{"compound": "the reaction Ru(CH3C(CH2)CC(CH2)CH3)(EtCp)* → Ru(EtCp)* + CH3C(CH2)CC(CH2)CH3* on Ru(10-11)", "method": "rev-vdW-DF2", "remark": "this method missed its lab check", "activation energy from the adsorbed reactant [eV]": 0.28}
{"compound": "the reaction CH3C(O)2CC(C)O* → CH3C(O)O* + CC(C)O* on Mo(110)", "method": "rev-vdW-DF2", "remark": "this method missed its lab check", "activation energy from the adsorbed reactant [eV]": 0.61}
{"compound": "cyclo[CH2CH2CH2CH2CH]* → cyclo[CH2CH2CH2CHCH]* + H* on Rh(111)", "method": "RPBE//rev-vdW-DF2", "remark": "the saddle is mainly another motion than the bond's breaking", "activation energy from the adsorbed reactant [eV]": 0.28}